compound; space group; theory; total energy relative to the hexagonal close-packed (A3) phase [meV per atom]
titanium; No. 225; GFN1-xTB (tight binding); -11.71